First-principles data

DyZnSn (P6_3/mmc)
functional: r2SCAN+rVV10
B_0: 75 GPa

AgCuMgSiTe4 (I-4)
functional: r2SCAN+rVV10
B_0: 51 GPa

ScCuAl (Amm2)
functional: r2SCAN
B_0: 106 GPa

HfMnSb2 (P-3m1)
functional: r2SCAN
B_0: 67 GPa

Mg5Cd2In5 (C2/m)
functional: r2SCAN
B_0: 47 GPa

TmYO2(O2) (Cm)
functional: r2SCAN
B_0: 164 GPa

LiPdBi2 (P-3m1)
functional: r2SCAN+rVV10
B_0: 47 GPa

CaMgF4 (P21/c)
functional: r2SCAN
B_0: 80 GPa

La3Co2Sn7 (Cmmm)
functional: r2SCAN+rVV10
B_0: 74 GPa

Mg2PtSi (P6_3/mmc)
functional: r2SCAN
B_0: 109 GPa

K2FeF5 (Pnma)
functional: r2SCAN+U
B_0: 39 GPa

CdAs4 (P4_12_12)
functional: r2SCAN+rVV10
B_0: 54 GPa